Computed values

## alpha-Al2O3 (R-3c), As migration by the interstitial mechanism, path: the lowest for long-range travel, charge -1
DFT-r2SCAN results
remark: not checked against measurements
E_m(ΔV/V_0 = -1.5%, hydrostatic strain): 1.466 eV
E_m(ΔV/V_0 = +1.5%, hydrostatic strain): 1.159 eV
migration barrier E_m (ε_biaxial = -2%, (001) plane): 1.256 eV
migration barrier E_m (ε_biaxial = +2%, (001) plane): 1.362 eV
lowest migration barrier over all orientations with uniaxial stress along [100] giving -1% strain: 1.307 eV
lowest migration barrier over all orientations with uniaxial stress along [100] giving +1% strain: 1.329 eV

## o-HfO2 (Pca2₁, polar), (001) film at +1% biaxial strain, lowest unconstrained path found for polarization reversal in 32 formula units
r2SCAN+rVV10 results
V_TS per cation: 33.58 Å³
calculated energy gap (at the transition state): 5.02 eV

## anatase polymorph of TiO2 with 2 Y and 1 Mo incorporated substitutionally at Ti sites for every 8 formula units, lowest arrangement found, stress-free, space group P1, the ideal anatase cell's axes a ≤ b
DFT-PBEsol results
remark: not checked against measurements; the anatase cell is partly reconstructed; includes local shifts around the defects
mean Ti polar displacement ⟨u_a⟩: 0.003 Å
average Ti polar off-centering along b: 0.125 Å
c component of the average Ti polar displacement: 0.011 Å

## nickel disilicide (NiSi2) (Fm-3m), fluorite-type structure
DFT-r2SCAN results
Bader charge of Si (on the site beside 4 Ni and 6 Si): 0.51 e
Bader charge of Ni (on the site beside 8 Si): -1.02 e